DFT results

Task: estimate the PBEsol result for ordered Mg0.5Cd0.25Zn0.25Se [Pmm2].
Answer: elastic Debye temperature 225.9 K

Task: estimate the GFN1-xTB (tight binding) result for B4NP2As [Pmm2].
Answer: elastic Debye temperature 886.9 K

Task: estimate the PBEsol result for PbCd5Se6 [R3].
Answer: elastic Debye temperature 136.1 K

Q: What does PBEsol give for TlFeB2O6 [R-3] (remark: not the ground state)?
A: The elastic Debye temperature is 491.7 K.